DFT results

| Crystal | Space group | Theory | Specific surface energy [J/m2] |
|---|---|---|---|
| CoIn3Al8Sb12(2 -1 1) slab | No. 1 | r²SCAN+rVV10 | 0.84 |